Calculated properties

Compound, Case, Theory, Minimum N-Ir distance between adsorbate N and surface Ir [Å]
NO adsorbed on the clean Ir(111) surface, "intact molecule, surface coverage 0.98 nm^-2", vdW-DF2, 2.13